According to DFT (PBEsol), the (110) facet of Ni2PtFe (space group Pmmm) (film thickness 4.2 Å) has a mean NN distance of 2.446 Å, a separation of the film's two opposite outermost atomic planes of 2.198 Å and a smallest interatomic separation of 2.414 Å.

According to DFT (PBE), the (100) facet of TiHfSr2O6 (space group I4/m) (film thickness 5.7 Å) has a mean NN distance of 2.021 Å, a separation of the film's two opposite outermost atomic planes of 4.777 Å and a smallest interatomic separation of 1.772 Å.

According to DFT (PBEsol), the (110) facet of half-Heusler BiCuMg (film thickness 11.2 Å) has a mean NN distance of 2.682 Å, a separation of the film's two opposite outermost atomic planes of 9.294 Å and a smallest interatomic separation of 2.543 Å.

At the DFT (PBE) level, the (010) facet of AgCa (space group Cmcm) (film thickness 17.1 Å) shows a mean NN distance of 3.028 Å, a separation of the film's two opposite outermost atomic planes of 14.51 Å and a smallest interatomic separation of 2.872 Å.

At the DFT (PBEsol) level, the (110) surface of TiMoN (space group I41md) (4.4 Å film) shows a mean NN distance of 1.953 Å, a separation of the film's two opposite outermost atomic planes of 2.963 Å and a smallest interatomic separation of 1.882 Å.

According to DFT (PBE), the (111) facet of In3La (space group Pm-3m) (film thickness 5.5 Å) has a mean NN distance of 3.104 Å, a separation of the film's two opposite outermost atomic planes of 2.878 Å and a smallest interatomic separation of 3.058 Å.

At the DFT (PBE) level, the (11-20) surface of In2CO (space group P3m1) (5.6 Å film) shows a mean NN distance of 2.160 Å, a separation of the film's two opposite outermost atomic planes of 4.120 Å and a smallest interatomic separation of 2.134 Å.

According to DFT (r2SCAN), the (10-11) surface of Ag4Al (space group R-3m) (7.5 Å film) has a mean NN distance of 2.736 Å, a separation of the film's two opposite outermost atomic planes of 6.504 Å and a smallest interatomic separation of 2.655 Å.